H-terminated Ge(111) with one H per top-layer Ge atom, etch step (*Ge)GeH2F + H(g) → *Ge• + GeH3F(g) (H• breaking the last Ge-Ge back bond), surface area of 1.25 nm² per cell; r2SCAN+rVV10; Ge-H separation at the saddle point (bond formed in the reaction) 1.98 angstrom; Ge-Ge distance at the transition state, a bond that the reaction breaks 2.47 angstrom; lower bound on the magnitude of the transition-state imaginary frequency 405 cm^-1